Within r²SCAN, the recoil ejection of O from the surface of fluorinated ($\bar{1}$11) surface of monoclinic ZrO$_2$ with 18.0 fluorine atoms per square nanometer (kick 50° from the outward normal at a random open azimuth to the O atom with 3 O-Zr bonds to the surface, 1.89 Å below the highest atom, 1.33 nm² cell at 0 K) (remark: on a coarse k-mesh that may miss the band edges) is found to have a computed band gap of the slab (before the kick) of 4.70 eV.